Within HSE06 with r2SCAN's spin-orbit shift, ZrS2 on GaSe is found to have a calculated energy gap of GaSe of 2.98 eV and a calculated energy gap of ZrS2 of 1.98 eV.
Within HSE06 with r2SCAN's spin-orbit shift, monolayer CdBr2 stacked on monolayer HfSSe is found to have a calculated energy gap of HfSSe of 1.41 eV and a calculated energy gap of CdBr2 of 4.38 eV.